At the r²SCAN+rVV10 level, SbSc2Te3 (P2_1/m, No. 11) shows a net magnetic moment of 0.00 μB per atom.
At the DFT (r2SCAN) level, Nb2O5Ru (C2/m, No. 12) (remark: the magnetic order is undecided) shows a net magnetic moment of 0.00 μB per atom.
According to DFT (r2SCAN), Sn2RuSe6 (P21/m) has a net magnetic moment of 0.00 μB per atom.
According to r²SCAN+rVV10, Bi2Cu4O (C2/m, No. 12) has a net magnetic moment of 0.00 μB per atom.
According to DFT (r2SCAN), Mn4Nb5Pd (C2, No. 5) has a net magnetic moment of 0.00 μB per atom.
According to r²SCAN+rVV10, BiNbO5 (P2, No. 3) (remark: the magnetic order is undecided) has a net magnetic moment of 0.09 μB per atom.
At the DFT (r2SCAN) level, CrGa4Ge (C2/m, No. 12) shows a net magnetic moment of 0.00 μB per atom.
At the r²SCAN+rVV10 level, La2Zn3P4 (P-3m1) shows a net magnetic moment of 0.00 μB per atom.